HSE06 ΔSCF predicts that a Zr atom (bonded to 7 O at 1.97 to 2.55 Å; 2.8 Å from the defect's centre; 2.9 Å into the amorphous ZrO2 from the interface) at interstitial H (charge +1; 4.6 Å into the amorphous ZrO2 from the interface) in a stack of ZrO2 on SiO2 (both amorphous) (remark: atoms' shifts narrowly missed their lab check; one small model of the interface) has a ΔE_B(Zr 3d) relative to the same atom in the defect-free system of 0.46 eV.